DFT results

## anatase O2Ti [I4_1/amd], Bi dopant on a Ti site (BiTi), global-minimum configuration found for each charge state
HSE06 hybrid DFT results
remark: it may have changed its form; not checked against measurements
thermodynamic transition level ε(+1/-1) relative to the valence band maximum under -2% biaxial strain in the (001) plane: 2.817 eV

## clean (-111)-oriented slab of monoclinic HfO2, etch step CH2F2(g) → CH2F (on 1 Hf and 1 O) + F (on 1 Hf) (CH2F2 breaking its C-F bond), 1.31 nm² slab cell
r²SCAN+rVV10 results
fluorine-carbon distance in the transition-state geometry, for the bond that breaks: 1.98 angstrom
lower bound on the imaginary frequency of the first-order saddle point: 323 1/cm